Calculated properties

crystal & case & functional & remark & result \\
\hline
AlN:O (P63mc, [O] = 1.3×10²¹ cm⁻³, 2.78% of N sites) & periodically doped with neutral impurities, r2SCAN cell parameters from before doping, excluding SOC & HSE06 on r2SCAN geometries & not checked against measurements; the sampled k-points may miss some valleys & Fermi level referenced to the CBM in the charged, jellium-compensated undoped cell with as many conduction electrons 0.881 eV \\
wurtzite AlN with Ca on 8.33% of the cation sites and Hf on 8.33% of the cation sites & (0001) film at +2% biaxial strain, one quasi-random Al40Ca4Hf4N48 cell, uniform polarization reversal through the layered hexagonal structure & r2SCAN+rVV10 & not checked against measurements & polarization reversal barrier 236.2 meV per formula unit; E_reversed − E_initial (dopants fixed in place) 12.3 meV per formula unit; switched charge density along c divided by two (P_s) 111.6 μC/cm² \\